DFT results

hydroxylated (111)-oriented slab of bixbyite In2O3 with 3.4 bridged OH groups per nm², surface In atom (bonded to 5 O, and to O of the adsorbate; 1.4 Å below the adsorbate-free surface's top heavy atom) beside reacted acetylacetone (enol) (split into C5H7O2 (on In) and H (on O)), at a coverage of 0.56/nm² by r²SCAN+rVV10 (remark: other products may be lower) => In-O bond length (min) 2.12 Å, maximum In–O bond length 2.27 Å, interatomic distance of the In-O bond (substrate to adsorbate) 2.22 Å